First-principles data

* tetragonal Nb5W4Mo (P4/mmm): vdW-DF2 density of states within about 0.2 eV of the Fermi level 0.647 states/eV per atom
* cubic K2NaCrF6 (Fm-3m): r2SCAN net moment 0.30 μB/atom
* monoclinic Ba2Hf3O8 (C2/m), S-for-O substitution (S_O) (site 1 of 3), 1/16 substitution: r2SCAN substitution energy 2.85 eV
* Ta2Pt2Se5Te3 (P3m1), Br substituting for Se (site 5 of 5), 1 in 20: SCAN+rVV10 density of states within about 0.4 eV of the Fermi level 0.387 states/eV per atom
* TaW6Al (P4/mmm), neutral Ta vacancy, 32-atom cell: r2SCAN density of states within about 0.4 eV of the Fermi level 0.695 states/eV per atom
* TiMnCu4Ga2 (P4/mmm), Ta substituting for Ti, 1 in 4: LDA density of states within about 0.4 eV of the Fermi level 0.387 states/eV per atom, spin polarisation near the Fermi level 4.51 %, net spin moment of the cell 15.24 μB, largest spin moment on one atom 3.419 μB
* tetragonal AuSnSb2(110) surface (I-42d), film thickness 9.0 Å: HISS (remark: doubtful: it includes the strain energy of another functional's geometry) surface energy 0.41 J/m2
* hexagonal IrCo2Ni (P-6m2): PBEsol lowest optical phonon at the zone centre (negative if imaginary) 100.5 cm⁻¹